Within PBEsol on r²SCAN geometries, Cr migration by the interstitial mechanism in TaN (P-6m2) (remark: not checked against measurements) is found to have a migration barrier within the (001) plane of 3.30 eV, an upper limit on the migration energy for diffusion in all three dimensions of 3.83 eV and a transition-state solution energy of Cr, highest saddle, vs. elemental bulk Cr of 11.88 eV.

Hf migration by the vacancy mechanism in IrSi (Pnma) (on Ir's site, paired with a vacancy of Ir, axes b < a < c) was studied in PBEsol on r²SCAN geometries (remark: not checked against measurements; activation energies built on it missed their lab check), where its migration energy along [010] equals 3.05 eV, its upper limit on the migration energy for diffusion in all three dimensions equals 3.55 eV and its maximum saddle-point energy of the dopant-moving jumps, with the lowest dopant–vacancy pair as zero equals 2.97 eV.

Li diffusion by exchange with a vacancy in AuAl2 (Fm-3m, no. 225) (substituting for Al, as a complex with a vacant Al site) was studied in r²SCAN (remark: not checked against measurements; activation energies built on it missed their lab check), where its 3D migration barrier equals 1.19 eV and its maximum saddle-point energy of the dopant-moving jumps, with the lowest dopant–vacancy pair as zero equals 0.54 eV.

Be diffusion by exchange with a vacancy in ScAl (Pm-3m, no. 221) (substituting for Al, as a complex with a vacant Al site) was studied in optB86b-vdW on r²SCAN geometries (remark: not checked against measurements; the whole cell distorts, so it may depend on the cell's size; an upper bound; activation energies built on it missed their lab check), where its 3D migration barrier equals 2.50 eV and its maximum saddle-point energy of the dopant-moving jumps, with the lowest dopant–vacancy pair as zero equals 2.37 eV.

Au diffusing interstitially in Ta5N6 (P63/mcm, no. 193) was studied in r²SCAN (remark: not checked against measurements; the ideal crystal is unstable in this method; may be a little too low, as the path may rely on the cell's periodic images), where its migration barrier within the (001) plane equals 3.65 eV, its upper limit on the migration energy for diffusion in all three dimensions equals 6.34 eV and its transition-state solution energy of Au, highest saddle, vs. elemental bulk Au equals 9.61 eV.

Within optB86b-vdW on r²SCAN geometries, Ir migration by the vacancy mechanism in ZrB2 (P6/mmm) (on Zr's site, paired with a vacancy of Zr) (remark: not checked against measurements; activation energies built on it missed their lab check) is found to have a migration barrier within the (001) plane of 4.80 eV, an upper limit on the migration energy for diffusion in all three dimensions of 7.21 eV and a maximum saddle-point energy of the dopant-moving jumps, with the lowest dopant–vacancy pair as zero of 2.82 eV.

Bi diffusion by exchange with a vacancy in TiC (Fm-3m, no. 225) (substituting for C, as a complex with a vacant C site) was studied in r²SCAN (remark: not checked against measurements; activation energies built on it missed their lab check), where its 3D migration barrier equals 3.18 eV and its maximum saddle-point energy of the dopant-moving jumps, with the lowest dopant–vacancy pair as zero equals 1.79 eV.

Within PBEsol on r²SCAN geometries, Bi diffusion by exchange with a vacancy in PtAl2 (Fm-3m, no. 225) (substituting for Al, as a complex with a vacant Al site) (remark: not checked against measurements; activation energies built on it missed their lab check) is found to have a 3D migration barrier of 0.96 eV and a maximum saddle-point energy of the dopant-moving jumps, with the lowest dopant–vacancy pair as zero of 0.86 eV.

Al diffusion by exchange with a vacancy in NbSi2 (P6222, no. 180) (substituting for Si, as a complex with a vacant Si site) was studied in optB86b-vdW on r²SCAN geometries (remark: not checked against measurements; activation energies built on it missed their lab check), where its migration energy along [001] equals 0.74 eV, its upper limit on the migration energy for diffusion in all three dimensions equals 0.87 eV and its maximum saddle-point energy of the dopant-moving jumps, with the lowest dopant–vacancy pair as zero equals 0.72 eV.

Os diffusion by exchange with a vacancy in ZrC (Fm-3m, no. 225) (substituting for Zr, as a complex with a vacant Zr site) was studied in RPBE on r²SCAN geometries (remark: not checked against measurements; a lower path may be missing; activation energies built on it missed their lab check), where its 3D migration barrier equals 5.03 eV and its maximum saddle-point energy of the dopant-moving jumps, with the lowest dopant–vacancy pair as zero equals 4.84 eV.

diffusion of the pair of substitutional Mn and a vacancy on Al sites along the Σ5 (310)[001] symmetric tilt grain boundary in CsCl-type IrAl was studied in RPBE (remark: not checked against measurements; a path might leave an antisite behind), where its migration barrier along [1-30] equals 3.93 eV, its migration barrier along the easiest direction, referenced to bulk equals -1.68 eV and its migration barrier in the easiest direction minus the bulk's, plus the segregation energy equals -1.31 eV.

Pd migration by the vacancy mechanism in Zr (P63/mmc) (on Zr's site, paired with a vacancy of Zr) was studied in RPBE on r²SCAN geometries (remark: not checked against measurements), where its migration barrier within the (001) plane equals 0.72 eV, its upper limit on the migration energy for diffusion in all three dimensions equals 0.74 eV, its maximum saddle-point energy of the dopant-moving jumps, with the lowest dopant–vacancy pair as zero equals 0.72 eV and its binding energy of the solute–vacancy pair (positive values mean binding) equals 0.10 eV.